Computed values

formula	case	functional	remark	mean reaction energy (from zero up to this coverage) [eV]
initially bare Ag(111), after adsorbing 1.2 I per nm²	reaction I(g) → I(surface), 0.86 nm² cell	r2SCAN+rVV10	this method missed its lab check	-2.88